Compound  Space group  Functional  Density [g/cm³]  Mean distance to the nearest neighbour [Å]  Lattice constant a [Å]  Lattice constant c [Å]  Mean distance from the Ru site to its 12 nearest neighbours [Å]
RuPt  P4/mmm  DFT (r2SCAN)  17.13  2.716  2.716  3.892  2.728